First-principles data

We ran transition-state theory on r2SCAN+rVV10 on the reaction Hf(NMe2)4 → Hf(NMe2)3* + NMe2* (Hf(NMe2)4 = tetrakis(dimethylamido)hafnium) at a full inhibitor layer of C6H6 (bound by C6H6 → C6H6*; 2.5 per nm²) on clean Ru(0001) surface (1.57 nm² cell, gas at 10 Pa) (remark: not checked against measurements; from a constrained structure, not a true saddle; includes a rearrangement of the surface; the inhibitors move aside, over an unknown barrier; the product can fall back, so it assumes a further step that takes 1 s; with estimated vibrations) and found that its log10 of the net turnover frequency in s⁻¹ at 150 °C, neglecting competing reactions is -24.6, its log10 of the net turnover frequency in s⁻¹ at 250 °C, neglecting competing reactions is -23.7 and its log10 of the net turnover frequency in s⁻¹ at 350 °C, neglecting competing reactions is -23.1.
When Alᵢ in orthorhombic Al₃Ni in Pnma, No. 62 is calculated with r2SCAN + transition-state theory with r2SCAN vibrations (remark: this method missed its lab check on diffusion in compounds; its lowest form is Al on Ni's site plus Ni interstitial), the log₁₀ of the defect's own diffusivity parallel to a (cm²/s, not multiplied by defect concentration) at 300 °C is -7.7.